DFT results

crystal  system  method  remark  isotropic hyperfine constant a_iso of lutetium-175 [MHz]  anisotropic ¹⁷⁵Lu hyperfine constant b (A∥ = a + 2b) [MHz]
monoclinic hafnium oxide  defect pair of a Lu substitutional on Hf and an Al substitutional on Hf (Lu_{Hf}–Al_{Hf}), charge -1, spin 1/2, about C1 symmetry, nucleus: Lu with 7 O at 2.13 to 2.57 Å, part of the defect, 2.57 Å from the atom with the most spin  HSE06  this charge is never the stable one; the isotropic part lacks core polarization  36.5  9.68